[r2SCAN with HSE06 band edges] Al4TiO8 (C2/m), Cl on O's site, site 4i at 0.44 0 0.08 (remark: further charges may be stable): emission width at 300 K (hole capture at charge 0) = 0.67 eV
[HSE06] YAl3N4 (No. 8), Mg dopant on an Y site (MgY): zero phonon line (electron capture at charge 0) = 2.76 eV, relaxation energy (electron capture at charge 0) = 0.84 eV, mean phonon energy (electron capture at charge 0) = 67 meV, lower bound on the Huang Rhys factor (electron capture at charge 0) = 12.5, classical barrier to nonradiative capture (electron capture at charge 0) = 1.11 eV, emission peak if radiative (electron capture at charge 0) = 1.93 eV
[r²SCAN] HfZrO4 (No. 7), La dopant on a Hf site next to a Sc dopant on a Hf site (LaHf–ScHf), long-range-ordered alloy (remark: the host may rearrange around La_Hf–Sc_Hf(+2); the host may rearrange around La_Hf(+1); the host may rearrange around Sc_Hf(+1)): binding energy (positive if they attract) (La_Hf(+1) + Sc_Hf(+1) → La_Hf–Sc_Hf(+2)) = 0.58 eV
[r²SCAN] InGaZnO4 (P2/m), N on O's site next to a vacancy of O, an ordered alloy: binding energy (positive if they attract) (N_O(0) + v_O(+2) → N_O–v_O(+2)) = -0.02 eV, binding energy (positive if they attract) (N_O(-1) + v_O(+2) → N_O–v_O(+1)) = 1.16 eV, binding energy (positive if they attract) (N_O(-1) + v_O(0) → N_O–v_O(-1)) = 0.37 eV
[HSE06] wurtzite ZnO (No. 186), F dopant on an O site next to a Li dopant on a Zn site (FO–LiZn) (remark: shallow levels aren't counted): only stable charge = 0 e
[r2SCAN+rVV10 with HSE06 band edges] C14H14BrNO5 (P21), F on O's site, site 2a at 0.46 0.91 0.18, in equilibrium with the phases into which the crystal would decompose: formation energy with Fermi level in mid gap = 0.88 eV
[r2SCAN with HSE06 band edges] La3AgSiS7 (No. 173), vacant S site (VS), 6c site at fractional coordinates (0.12, 0.59, 0.77), growth optimized for forming this defect (remark: further charges may be stable): formation energy with Fermi level in mid gap = 1.24 eV
[r2SCAN+rVV10 with HSE06 band edges] RbTi2Br9 (No. 13), Ga dopant on a Ti site (GaTi): zero phonon line (electron capture at charge 0) = 1.70 eV, relaxation energy (electron capture at charge 0) = 0.86 eV, mean phonon energy (electron capture at charge 0) = 19 meV, lower bound on the Huang Rhys factor (electron capture at charge 0) = 45.9, classical barrier to nonradiative capture (electron capture at charge 0) = 0.20 eV, emission peak if radiative (electron capture at charge 0) = 0.84 eV